Computed values

According to r2SCAN, YTiFe4 in F-43m has a magnetic moment at the Y site of -0.43 μB, a magnetic moment at the Ti site of -1.60 μB and a magnetic moment at the Fe site of 2.62 μB. According to r2SCAN, BaSc2Ni9 in R-3m has a magnetic moment at the Ba site of -0.03 μB and a magnetic moment at the Sc site of -0.10 μB.